DFT results

K2NaInP2 in C2/c, No. 15, Se_P, on 1 of 8 sublattice sites by PBEsol → lattice constant a 9.359 Å, lattice constant b 14.94 Å, lattice constant c 6.651 Å, mean distance from the doped site to its 4 nearest neighbours 2.927 Å, change in volume per atom 2.132 %
Au3Bi3In2 in Pmmm, No. 47 by PBEsol → lattice constant a 4.966 Å, lattice constant b 4.553 Å, lattice constant c 8.354 Å, density 12.72 g/cm³, mean distance to the nearest neighbour 3.022 Å, mean distance from Bi to its 12 nearest neighbours 3.268 Å
Pt2Al3 in P-3m1, No. 164, Zn_Pt, 5.56% Zn doping by r2SCAN → lattice constant a 4.226 Å, lattice constant c 5.167 Å, mean distance from the doped site to its 11 nearest neighbours 2.731 Å, change in volume per atom 0.252 %
Sn2S3Se in P3m1, No. 156, Bi_Se (site 2 of 2), 25% Bi doping by r²SCAN+D3(BJ) → lattice constant a 3.691 Å, lattice constant c 24.47 Å, mean distance from the doped site to its 3 nearest neighbours 3.233 Å, change in volume per atom 1.014 %